Computed values

BLYP run on TiCr2 (space group Fd-3m), Sn substituting for Ti, 1 in 8 finished: DOS within ~0.4 eV of EF = 0.852 states/eV per atom
BEEF-vdW run on ScHf₅N₅ (space group P1̄, #2) finished: DOS within ~0.4 eV of EF = 0.333 states/eV per atom